Relaxed structures from a DFT study of Er on Zr's site in HfZrO4 (P21)

They can include metastable forms and reference structures, such as a clean host or a free molecule. Learned potentials proposed many of the starting structures, and made any amorphous part.

A periodic cell (ErHf16O64Zr15, charge -1), relaxed in r2SCAN:
96
Lattice="-0.0046 0 10.5321 10.0993 0 5.2652 -0.0023 10.1551 5.266" pbc="T T T"
O 2.171 0.589 1.895
Er 1.192 2.533 2.493
Zr 3.864 0.008 2.804
O 2.994 3.293 3.376
O 0.129 1.232 3.929
O 5.234 1.28 3.873
O 0.186 6.363 3.857
O 0.138 3.849 4.112
O 7.888 0.741 4.561
O 2.829 0.768 4.553
O 2.852 5.822 4.573
Hf 3.887 2.565 5.086
Hf 1.151 0.021 5.432
Hf 6.219 0.011 5.438
Hf 1.167 5.083 5.432
O 2.174 8.306 5.939
O 2.19 3.277 5.957
O 7.236 3.261 5.964
O 9.865 1.235 6.448
O 4.846 1.272 6.47
O 4.852 6.353 6.466
O 4.865 3.818 6.664
O 2.145 0.705 7.183
O 7.195 0.697 7.195
O 2.147 5.774 7.196
O 7.207 5.785 7.195
Zr 6.227 2.544 7.732
Zr 1.183 2.554 7.739
Zr 1.182 7.624 7.731
Zr 6.229 7.626 7.733
Zr 3.858 0.019 8.063
Zr 8.915 0.009 8.069
Zr 3.862 5.089 8.063
Zr 8.928 5.079 8.059
O 2.913 3.238 8.582
O 7.934 3.238 8.606
O 2.898 8.31 8.604
O 7.936 8.327 8.606
O 0.18 1.28 9.137
O 5.224 1.274 9.127
O 0.171 6.351 9.123
O 5.231 6.354 9.124
O 0.213 3.815 9.315
O 5.246 3.82 9.333
O 0.197 8.875 9.33
O 5.244 8.891 9.336
O 7.859 0.745 9.831
O 2.837 0.751 9.825
O 2.844 5.831 9.824
O 7.891 5.83 9.831
Hf 8.92 2.54 10.37
Hf 3.87 2.554 10.364
Hf 3.869 7.619 10.362
Hf 8.922 7.618 10.36
Hf 6.203 0.008 10.702
Hf 1.166 5.081 10.707
Hf 6.222 5.086 10.701
O 2.236 3.343 11.183
O 7.253 3.291 11.24
O 2.194 8.367 11.224
O 7.245 8.359 11.23
O 4.842 1.283 11.737
O 9.895 6.345 11.726
O 4.857 6.358 11.721
O 9.885 1.284 11.759
O 4.888 3.822 11.936
O 9.92 3.813 11.948
O 4.859 8.892 11.935
O 9.906 8.871 11.937
O 7.191 0.705 12.456
O 2.154 5.802 12.457
O 7.205 5.79 12.459
Zr 6.234 2.556 13.009
Zr 1.173 7.64 12.992
Zr 6.224 7.629 12.998
Zr 8.906 0.024 13.34
Zr 3.861 5.079 13.337
Zr 8.917 5.083 13.327
O 7.957 3.239 13.874
O 2.888 8.329 13.87
O 7.934 8.319 13.876
O 5.23 6.359 14.396
O 5.306 3.824 14.599
O 0.18 8.894 14.592
O 5.236 8.896 14.595
O 7.902 5.815 15.105
Hf 8.938 2.554 15.643
Hf 3.868 7.616 15.623
Hf 8.921 7.621 15.628
Hf 6.227 5.081 15.973
Hf 1.161 10.149 15.973
O 7.237 8.355 16.493
O 9.905 6.381 17.002
O 9.853 3.855 17.139
O 4.851 8.887 17.2
O 9.904 8.907 17.194

A periodic cell (ErHf16O64Zr15, charge +1), relaxed in r2SCAN with forces of up to 0.31 eV/Å left:
96
Lattice="-0.0046 0 10.5321 10.0993 0 5.2652 -0.0023 10.1551 5.266" pbc="T T T"
O 2.125 0.536 1.909
Er 0.982 2.398 2.55
Zr 3.85 0.01 2.801
O 5.227 1.282 3.905
O 0.203 6.36 3.859
O 0.057 1.163 3.979
O 0.165 3.827 4.136
O 2.757 0.92 4.479
O 2.855 5.783 4.496
O 7.894 0.745 4.558
Hf 3.949 2.465 5.246
Hf 1.143 0.02 5.442
Hf 1.181 5.103 5.437
O 7.197 3.233 5.934
O 2.238 3.304 5.902
O 2.168 8.28 5.931
O 9.833 1.22 6.439
O 4.877 1.242 6.509
O 4.849 6.321 6.464
O 4.873 3.782 6.723
O 7.188 0.666 7.202
O 2.2 0.764 7.152
O 2.17 5.782 7.191
O 7.198 5.751 7.182
Zr 1.182 7.633 7.732
Zr 6.229 7.607 7.743
Zr 6.292 2.535 7.751
Zr 1.185 2.555 7.753
Zr 3.865 5.095 8.088
Zr 8.937 5.082 8.067
O 8.01 3.204 8.579
O 2.885 8.333 8.626
O 7.926 8.325 8.616
O 2.868 3.278 8.736
O 0.18 1.288 9.13
O 5.231 1.267 9.14
O 0.176 6.344 9.15
O 5.227 6.35 9.141
O 5.321 3.808 9.31
O 0.195 8.851 9.341
O 5.225 8.893 9.339
O 0.238 3.803 9.357
O 7.826 0.743 9.843
O 2.836 0.782 9.836
O 2.836 5.832 9.837
O 7.923 5.819 9.813
Hf 4.018 2.521 10.317
Hf 8.917 2.528 10.409
Hf 3.852 7.635 10.364
Hf 8.94 7.613 10.362
Hf 6.259 5.103 10.697
Hf 1.105 5.168 10.703
Hf 6.246 10.134 10.693
O 7.278 3.299 11.244
O 7.255 8.35 11.231
O 2.21 8.431 11.238
O 2.423 3.354 11.51
O 9.897 6.343 11.743
O 4.878 6.392 11.726
O 4.84 1.278 11.76
O 9.903 1.287 11.782
O 4.974 3.87 11.891
O 4.862 8.896 11.942
O 9.901 8.861 11.934
O 9.947 3.811 11.98
O 2.171 5.893 12.389
O 7.189 0.729 12.468
O 7.221 5.813 12.451
Zr 6.219 2.554 13.013
O 2.859 3.376 12.967
Zr 1.169 7.66 13.002
Zr 6.234 7.653 12.999
Zr 3.915 5.224 13.231
Zr 8.9 0.019 13.345
Zr 8.908 5.092 13.334
Zr 8.872 10.107 13.347
Zr 3.849 10.141 13.355
O 7.9 3.283 13.902
O 2.89 8.328 13.884
O 7.933 8.302 13.899
O 5.278 6.361 14.404
O 5.007 3.806 14.582
O 0.177 8.896 14.589
O 5.229 8.888 14.613
O 7.9 5.798 15.123
Hf 8.93 2.552 15.631
Hf 3.869 7.591 15.639
Hf 8.905 7.624 15.643
Hf 6.205 5.055 15.966
Hf 1.166 10.133 15.971
Hf 6.208 10.133 15.997
O 7.234 8.355 16.518
O 9.891 6.396 17.018
O 9.886 3.856 17.124
O 4.838 8.867 17.215
O 9.902 8.916 17.194

A periodic cell (ErHf16O64Zr15, charge +1), relaxed in r2SCAN with forces of up to 0.40 eV/Å left:
96
Lattice="-0.0046 0 10.5321 10.0993 0 5.2652 -0.0023 10.1551 5.266" pbc="T T T"
Er 1.126 2.648 2.569
O 2.966 3.331 3.408
O 0.118 1.23 3.901
O 5.269 1.276 3.938
O 0.193 6.374 3.88
O 0.13 3.861 4.135
O 2.752 0.773 4.335
O 7.934 0.7 4.591
O 2.837 5.914 4.587
Hf 3.892 2.57 5.097
Hf 1.138 0.028 5.432
Hf 1.17 5.107 5.443
Hf 6.244 0.022 5.482
O 7.217 3.233 5.973
O 2.196 3.302 5.96
O 2.266 8.574 6.033
O 4.827 1.26 6.486
O 10.006 1.274 6.455
O 4.883 6.324 6.463
O 4.856 3.806 6.675
O 2.194 9.76 6.963
O 2.173 0.74 7.123
O 7.218 0.718 7.203
O 7.218 5.768 7.197
O 2.171 5.853 7.179
Zr 1.185 2.577 7.717
Zr 6.259 7.572 7.733
Zr 6.212 2.552 7.762
Zr 1.149 7.646 7.802
Zr 3.846 0.016 8.072
Zr 3.853 5.104 8.075
Zr 8.922 5.099 8.085
Zr 4.017 10.046 8.169
O 2.885 3.272 8.601
O 7.925 3.255 8.616
O 2.977 8.164 8.64
O 7.937 8.305 8.6
O 0.115 1.295 9.058
O 5.247 6.338 9.147
O 0.193 6.353 9.141
O 5.189 1.265 9.16
O 0.199 3.807 9.332
O 5.242 3.809 9.337
O 0.216 8.877 9.328
O 5.274 8.883 9.353
O 7.847 0.737 9.833
O 2.757 0.802 9.827
O 2.865 5.769 9.874
O 7.896 5.821 9.852
Hf 8.89 2.535 10.371
Hf 3.846 2.57 10.372
Hf 3.873 7.568 10.404
Hf 8.908 7.609 10.369
Hf 1.007 0.057 10.502
Hf 6.189 0.02 10.71
Hf 1.164 5.055 10.719
Hf 6.218 5.069 10.708
O 2.205 3.284 11.243
O 2.218 8.39 11.249
O 7.232 8.352 11.232
O 7.227 3.259 11.256
O 9.871 1.28 11.732
O 4.736 1.247 11.8
O 4.875 6.338 11.755
O 9.921 6.371 11.75
O 4.865 3.816 11.944
O 9.884 8.877 11.869
O 9.912 3.824 11.953
O 4.86 8.886 11.956
O 7.129 0.706 12.472
O 2.155 5.797 12.469
O 7.218 5.78 12.463
Zr 6.205 2.57 13.022
Zr 1.182 7.628 12.978
Zr 6.257 7.624 12.983
Zr 8.849 0.005 13.281
Zr 3.858 5.085 13.349
Zr 8.92 5.084 13.341
Zr 8.914 10.146 13.328
O 7.928 3.247 13.899
O 7.972 8.307 13.868
O 2.856 8.364 13.965
O 5.249 6.361 14.412
O 0.156 8.882 14.538
O 5.277 3.824 14.611
O 5.278 8.894 14.577
O 7.913 5.813 15.121
Hf 8.917 2.562 15.645
Hf 4.012 7.589 15.591
Hf 8.921 7.615 15.643
Hf 6.251 5.046 15.982
O 7.252 8.371 16.499
O 9.917 6.382 17.014
O 9.822 3.869 17.16
O 4.877 8.84 17.187
O 9.914 8.91 17.176

A periodic cell (ErHf16O64Zr15, charge +1), relaxed in r2SCAN with forces of up to 0.31 eV/Å left:
96
Lattice="-0.0046 0 10.5321 10.0993 0 5.2652 -0.0023 10.1551 5.266" pbc="T T T"
O 2.186 0.629 1.897
Er 1.088 2.521 2.453
O 2.744 3.384 3.704
O 5.285 1.265 3.851
O 0.159 6.396 3.859
O 0.155 1.237 3.963
O 0.082 3.894 4.101
O 2.896 0.747 4.555
O 7.897 0.702 4.574
Hf 4.14 2.408 5.132
O 2.369 3.453 5.166
Hf 1.109 5.222 5.349
Hf 1.177 0.026 5.437
O 7.166 3.221 5.939
O 2.173 8.317 5.962
O 4.93 1.199 6.5
O 9.855 1.227 6.47
O 4.837 6.337 6.463
O 0.051 3.801 6.673
O 4.835 3.767 6.675
O 2.22 0.849 7.109
O 2.157 5.746 7.119
O 7.227 0.674 7.217
O 7.176 5.756 7.185
Zr 6.217 7.61 7.736
Zr 6.249 2.52 7.78
Zr 1.181 7.602 7.751
Zr 1.107 2.466 7.899
Zr 3.862 0.005 8.068
Zr 3.85 5.101 8.066
Zr 8.9 5.093 8.059
Zr 3.859 10.138 8.06
O 2.865 3.262 8.523
O 7.934 3.23 8.606
O 2.898 8.301 8.604
O 7.921 8.319 8.613
O 5.205 1.264 9.132
O 0.168 6.321 9.122
O 5.224 6.348 9.143
O 0.138 1.246 9.179
O 0.216 8.862 9.345
O 5.246 8.878 9.342
O 0.188 3.787 9.371
O 5.225 3.809 9.355
O 2.781 0.796 9.787
O 7.869 0.767 9.843
O 2.819 5.842 9.806
O 7.872 5.844 9.827
Hf 3.855 2.545 10.363
Hf 8.943 2.536 10.381
Hf 3.869 7.623 10.366
Hf 8.918 7.636 10.36
Hf 1.158 5.084 10.719
Hf 6.22 5.096 10.705
Hf 6.278 10.083 10.725
O 7.294 3.329 11.252
O 2.253 3.356 11.262
O 7.25 8.323 11.256
O 2.218 8.402 11.251
O 4.845 1.285 11.718
O 9.848 6.349 11.739
O 4.844 6.352 11.747
O 9.891 1.282 11.796
O 4.842 3.808 11.975
O 4.87 8.862 11.955
O 9.913 8.864 11.954
O 7.188 0.712 12.449
O 2.163 5.812 12.451
O 7.192 5.765 12.48
Zr 6.252 2.559 12.969
Zr 6.245 7.626 13.025
Zr 1.186 7.654 12.994
Zr 8.922 5.056 13.326
Zr 3.899 5.177 13.328
Zr 8.924 10.146 13.365
O 7.982 3.208 13.857
O 7.943 8.321 13.898
O 2.874 8.39 13.888
O 5.235 6.364 14.414
O 5.254 3.814 14.564
O 0.18 8.896 14.594
O 5.239 8.894 14.602
O 2.816 5.934 15.024
O 7.899 5.79 15.099
Hf 3.865 7.637 15.638
Hf 8.928 7.609 15.636
Hf 8.886 2.536 15.671
Hf 6.218 5.075 15.975
Hf 1.158 10.129 16.001
Hf 6.214 10.152 15.968
O 7.253 8.351 16.51
O 9.909 6.378 17.014
O 9.801 3.853 17.138
O 4.861 8.879 17.203
O 9.928 8.911 17.198
Zr 8.874 10.145 18.595

A periodic cell (ErHf32O128Zr31, charge +1), relaxed in r2SCAN with forces of up to 0.13 eV/Å left:
192
Lattice="10.1016 -10.1551 -0.0009 -10.1016 -10.1551 0.0009 -10.097 0 -10.5312" pbc="T T T"
Hf -13.95 -15.265 -10.369
Hf -8.927 -15.226 -10.364
Hf -8.927 -10.137 -10.372
Hf -3.876 -10.147 -10.371
Hf -13.983 -5.07 -10.361
Hf -8.921 -5.061 -10.365
Hf -13.967 -10.134 -10.349
O -2.878 -6.903 -9.85
O -7.878 -17.003 -9.846
O -2.873 -11.958 -9.842
O -12.935 -11.946 -9.846
O -7.89 -11.929 -9.836
O -12.95 -6.883 -9.827
O -7.886 -6.84 -9.832
O -7.828 -1.563 -9.759
O -10.185 -19.029 -9.355
O -5.207 -3.827 -9.353
O -10.282 -13.917 -9.333
O -5.239 -13.944 -9.337
O -15.437 -8.907 -9.273
O -10.302 -8.864 -9.339
O -5.244 -8.879 -9.343
O -10.271 -3.784 -9.323
O -10.369 -16.434 -9.191
O -15.3 -11.47 -9.153
O -0.216 -11.429 -9.201
O -5.209 -16.488 -9.132
O -10.275 -11.393 -9.137
O -5.233 -11.409 -9.128
O -10.274 -6.325 -9.134
O -5.233 -6.343 -9.125
O -18.006 -10.535 -8.845
O -12.98 -14.539 -8.621
O -7.952 -14.522 -8.605
O -2.885 -14.518 -8.612
O -13.027 -9.451 -8.601
O -7.939 -9.424 -8.628
O -2.87 -9.432 -8.628
O -7.918 -4.293 -8.638
Zr -13.914 -12.733 -8.074
Zr -8.915 -12.669 -8.072
Zr -3.874 -12.676 -8.07
Zr -13.969 -7.59 -8.06
Zr -8.914 -7.594 -8.068
Zr -3.874 -7.605 -8.06
Er -8.966 -17.65 -7.983
Zr -8.946 -2.506 -8.007
Zr -1.192 -10.152 -7.751
Zr -11.271 -15.203 -7.728
Zr -6.235 -15.21 -7.728
Zr -11.28 -10.131 -7.739
Zr -6.239 -10.137 -7.739
Zr -11.282 -5.064 -7.742
Zr -6.238 -5.052 -7.739
Zr -16.174 -10.26 -7.647
O -7.113 -16.998 -7.165
O -12.243 -11.983 -7.201
O -7.208 -11.969 -7.184
O -2.141 -11.988 -7.201
O -12.249 -6.908 -7.2
O -7.21 -6.892 -7.195
O -2.164 -6.902 -7.198
O -7.117 -1.99 -7.179
O -9.911 -13.936 -6.667
O -4.859 -13.948 -6.662
O -9.918 -8.869 -6.685
O -4.882 -8.875 -6.671
O -9.906 -3.794 -6.672
O -4.854 -3.813 -6.67
O -14.933 -8.882 -6.619
O 0.127 -8.92 -6.645
O -4.798 -16.487 -6.463
O -14.921 -11.426 -6.463
O -9.903 -11.401 -6.473
O -4.853 -11.41 -6.466
O 0.212 -11.43 -6.486
O -9.905 -6.329 -6.47
O -4.853 -6.341 -6.468
O -9.97 -16.447 -6.416
O 2.76 -9.393 -6.215
O -7.252 -14.461 -5.956
O -2.187 -14.486 -5.968
O -12.29 -9.411 -5.964
O -7.259 -9.399 -5.969
O -2.237 -9.414 -5.977
O -2.214 -4.305 -5.974
O -7.234 -4.391 -5.943
Hf -6.21 -17.734 -5.467
Hf -11.268 -12.68 -5.44
Hf -6.222 -12.68 -5.437
Hf -1.179 -12.69 -5.438
Hf -11.273 -7.602 -5.445
Hf -6.226 -7.6 -5.442
Hf -1.199 -7.62 -5.434
Hf -6.236 -2.585 -5.412
Hf -8.928 -15.216 -5.095
Hf -3.867 -15.212 -5.098
Hf -13.96 -10.13 -5.074
Hf -8.929 -10.14 -5.104
Hf -3.901 -10.136 -5.097
Hf 1.148 -10.128 -5.111
Hf -8.931 -5.077 -5.093
Hf -3.871 -5.079 -5.096
O -2.845 -17.021 -4.559
O -2.858 -11.946 -4.583
O 2.203 -11.93 -4.59
O -7.911 -6.877 -4.569
O -2.86 -6.877 -4.561
O 2.198 -6.873 -4.585
O -2.832 -1.764 -4.556
O -7.889 -11.938 -4.542
O -5.243 -13.946 -4.061
O -0.195 -13.945 -4.071
O -10.303 -8.875 -4.091
O -5.265 -8.87 -4.055
O -0.21 -8.871 -4.059
O 4.83 -8.879 -4.077
O -5.233 -3.817 -4.06
O -0.19 -3.793 -4.068
O -5.244 -16.482 -3.88
O -0.186 -16.488 -3.869
O -10.281 -11.419 -3.877
O -0.184 -11.401 -3.891
O 4.875 -11.422 -3.876
O -5.236 -6.342 -3.865
O -5.248 -11.408 -3.848
O -0.175 -6.337 -3.844
O 2.162 -14.506 -3.353
O 2.182 -9.419 -3.426
O -2.918 -19.57 -3.342
O -7.943 -14.512 -3.338
O -2.888 -14.51 -3.346
O -7.958 -9.448 -3.331
O -2.91 -9.446 -3.339
O -2.883 -4.364 -3.347
Zr -3.884 -17.729 -2.804
Zr -8.916 -12.685 -2.815
Zr -3.842 -12.663 -2.831
Zr 1.186 -12.67 -2.812
Zr -8.91 -7.585 -2.818
Zr -3.88 -7.601 -2.789
Zr 1.183 -7.594 -2.809
Zr -3.876 -2.537 -2.801
Zr -6.243 -15.215 -2.478
Zr -1.177 -15.211 -2.468
Zr -11.333 -10.155 -2.524
Zr -6.252 -10.129 -2.456
Zr -1.188 -10.132 -2.471
Zr 3.866 -10.136 -2.484
Zr -6.234 -5.061 -2.465
Zr -1.181 -5.066 -2.468
O -2.177 -17.038 -1.907
O -2.139 -11.983 -1.943
O 2.892 -11.971 -1.938
O -7.201 -6.895 -1.938
O -2.162 -6.906 -1.925
O 2.884 -6.874 -1.925
O -2.176 -1.829 -1.927
O -7.242 -11.948 -1.829
O -9.987 -8.862 -1.473
O -4.858 -13.937 -1.407
O 0.184 -13.949 -1.414
O -4.894 -8.885 -1.373
O 0.18 -8.872 -1.415
O 5.233 -8.867 -1.415
O -4.866 -3.797 -1.402
O 0.182 -3.796 -1.401
O -9.939 -11.435 -1.254
O -4.872 -16.477 -1.212
O 0.204 -16.497 -1.222
O -4.82 -11.411 -1.218
O 0.203 -11.406 -1.215
O 5.238 -11.404 -1.211
O -4.853 -6.333 -1.203
O 0.197 -6.333 -1.197
O -2.196 -14.483 -0.701
O 2.847 -14.473 -0.708
O -7.327 -9.351 -0.681
O -2.209 -9.407 -0.701
O 2.835 -9.386 -0.736
O 7.917 -9.43 -0.699
O -2.197 -4.346 -0.691
O 2.844 -4.259 -0.701
Hf -1.181 -17.74 -0.17
Hf -6.083 -12.717 -0.217
Hf -1.156 -12.679 -0.18
Hf 3.875 -12.683 -0.176
Hf -6.238 -7.582 -0.162
Hf -1.174 -7.6 -0.178
Hf 3.874 -7.605 -0.172
Hf -1.207 -2.548 -0.166
Hf -9.089 -10.093 -0.034

A periodic cell (ErHf32O128Zr31, charge +1), relaxed in r2SCAN:
192
Lattice="10.1016 -10.1551 -0.0009 -10.1016 -10.1551 0.0009 -10.097 0 -10.5312" pbc="T T T"
Hf -13.986 -15.236 -10.368
Hf -13.988 -10.152 -10.354
Hf -3.87 -10.144 -10.362
Hf -13.977 -5.051 -10.354
Hf -8.923 -5.07 -10.355
Hf -8.923 -15.224 -10.349
Hf -19.027 -10.168 -10.348
Hf -8.929 -10.155 -10.34
O -7.903 -6.877 -9.867
O -2.885 -6.898 -9.856
O -7.827 -16.949 -9.772
O -2.842 -11.955 -9.837
O -12.943 -11.945 -9.823
O -7.887 -11.924 -9.824
O -12.965 -6.85 -9.832
O -7.906 -1.837 -9.847
O -5.26 -8.868 -9.36
O -10.275 -13.929 -9.319
O -5.246 -13.932 -9.315
O -15.345 -8.87 -9.32
O -10.294 -8.874 -9.321
O -0.247 -8.918 -9.343
O -10.296 -3.809 -9.334
O -5.253 -3.803 -9.339
O -10.368 -16.451 -9.21
O -5.252 -16.48 -9.072
O -15.328 -11.427 -9.13
O -10.274 -11.406 -9.118
O -5.225 -11.405 -9.128
O -0.183 -11.436 -9.122
O -10.284 -6.342 -9.108
O -5.246 -6.336 -9.134
O -7.927 -19.688 -8.626
O -13.016 -14.53 -8.616
O -7.923 -14.489 -8.604
O -2.89 -14.511 -8.606
O -2.917 -9.472 -8.596
O -12.979 -9.42 -8.618
O -7.937 -9.429 -8.618
O -7.944 -4.385 -8.611
Er -9.01 -17.787 -8.077
Zr -13.97 -12.69 -8.062
Zr -8.897 -12.65 -8.063
Zr -3.844 -12.647 -8.07
Zr -13.944 -7.587 -8.081
Zr -8.908 -7.594 -8.06
Zr -3.874 -7.605 -8.073
Zr -8.914 -2.531 -8.064
Zr -11.306 -15.222 -7.753
Zr -6.19 -15.11 -7.725
Zr -16.345 -10.178 -7.739
Zr -11.274 -10.126 -7.733
Zr -6.226 -10.121 -7.737
Zr -1.187 -10.148 -7.721
Zr -11.276 -5.058 -7.727
Zr -6.228 -5.061 -7.728
O -12.274 -11.951 -7.179
O -2.143 -11.983 -7.179
O -7.194 -11.931 -7.191
O -12.247 -6.904 -7.183
O -7.201 -6.901 -7.19
O -2.169 -6.928 -7.203
O -7.196 -1.851 -7.185
O -7.361 -16.909 -6.806
O -9.939 -13.908 -6.682
O -4.846 -13.929 -6.664
O -14.913 -8.889 -6.674
O -9.909 -8.861 -6.668
O -4.875 -8.866 -6.671
O -9.919 -3.801 -6.667
O -4.872 -3.8 -6.666
O 0.149 -8.915 -6.581
O -4.842 -16.49 -6.483
O -14.949 -11.426 -6.45
O -9.9 -11.396 -6.467
O -4.839 -11.4 -6.47
O 0.214 -11.425 -6.46
O -9.897 -6.331 -6.457
O -4.846 -6.334 -6.455
O -10.025 -16.411 -6.432
O -2.195 -14.487 -5.958
O -7.276 -14.355 -6.029
O -12.271 -9.42 -5.955
O -7.249 -9.396 -5.963
O -2.224 -9.398 -5.959
O 2.892 -9.395 -5.984
O -7.254 -4.327 -5.96
O -2.219 -4.295 -5.98
Hf -11.28 -12.66 -5.451
Hf -5.96 -17.9 -5.401
O -7.739 -16.858 -5.353
Hf -1.159 -12.682 -5.429
Hf -6.219 -12.649 -5.433
Hf -11.256 -7.605 -5.428
Hf -6.22 -7.602 -5.431
Hf -1.169 -7.618 -5.43
Hf -6.218 -2.538 -5.421
Hf -8.992 -15.08 -5.188
Hf -3.854 -15.226 -5.088
Hf -13.9 -10.223 -5.083
Hf -8.92 -10.137 -5.092
Hf -3.884 -10.143 -5.095
Hf 1.179 -10.127 -5.101
Hf -8.923 -5.069 -5.091
Hf -3.867 -5.064 -5.09
O -2.864 -17.048 -4.571
O -7.906 -11.942 -4.565
O -2.837 -11.941 -4.556
O -7.89 -6.855 -4.554
O 2.229 -11.902 -4.542
O -2.788 -6.827 -4.529
O -2.837 -1.817 -4.541
O -5.243 -13.966 -4.081
O -0.188 -13.944 -4.06
O -10.281 -8.868 -4.061
O -5.242 -8.869 -4.063
O -5.236 -3.809 -4.057
O -0.237 -3.786 -4.071
O 4.953 -8.954 -4.04
O -0.204 -8.87 -4.005
O -5.242 -16.546 -3.868
O -0.185 -16.488 -3.864
O -10.273 -11.414 -3.859
O -5.233 -11.416 -3.859
O -0.161 -11.403 -3.859
O 4.89 -11.446 -3.84
O -5.212 -6.343 -3.849
O 0.062 -6.341 -3.849
O -7.932 -14.538 -3.421
O 2.234 -9.296 -3.427
O -2.845 -19.606 -3.337
O -2.894 -14.533 -3.341
O 2.167 -14.502 -3.343
O -7.936 -9.439 -3.34
O -2.909 -9.443 -3.336
O -2.885 -4.377 -3.325
Zr -3.822 -17.777 -2.766
Zr -8.913 -12.686 -2.798
Zr -3.873 -12.685 -2.801
Zr 1.182 -12.679 -2.791
Zr -8.915 -7.599 -2.792
Zr -3.87 -7.603 -2.783
Zr -3.859 -2.548 -2.767
Zr 1.11 -7.687 -2.643
Zr -6.238 -15.204 -2.489
Zr -1.169 -15.208 -2.459
Zr -1.227 -10.171 -2.465
Zr 3.873 -10.158 -2.471
Zr -6.235 -10.135 -2.46
Zr -6.238 -5.069 -2.46
Zr -1.172 -5.094 -2.477
Zr -11.261 -10.147 -2.45
O 2.866 -6.887 -2.04
O -2.142 -17.044 -1.922
O -7.207 -11.989 -1.933
O -2.161 -11.999 -1.923
O 2.879 -11.944 -1.91
O -7.202 -6.898 -1.912
O -2.125 -6.931 -1.934
O -2.154 -1.829 -1.912
O -4.869 -13.959 -1.41
O 0.179 -13.953 -1.398
O -9.917 -8.88 -1.392
O -4.87 -8.878 -1.399
O 0.143 -8.91 -1.359
O 5.213 -8.886 -1.416
O -4.872 -3.801 -1.384
O 0.184 -3.828 -1.421
O -4.876 -16.498 -1.217
O 0.227 -16.495 -1.218
O -9.897 -11.437 -1.197
O -4.857 -11.419 -1.199
O 0.189 -11.42 -1.19
O 5.241 -11.415 -1.192
O -4.849 -6.336 -1.173
O 0.17 -6.363 -1.148
O 2.797 -9.367 -0.754
O -2.203 -14.491 -0.694
O 2.841 -14.454 -0.71
O -7.261 -9.399 -0.699
O -2.221 -9.412 -0.695
O 7.879 -9.397 -0.715
O -2.199 -4.348 -0.711
O 2.842 -4.344 -0.734
Hf -1.171 -17.754 -0.167
Hf -6.225 -12.698 -0.177
Hf -1.174 -12.694 -0.157
Hf 3.872 -12.677 -0.17
Hf -6.235 -7.605 -0.155
Hf 3.874 -7.607 -0.19
Hf -1.169 -2.545 -0.171
Hf -1.205 -7.617 -0.13
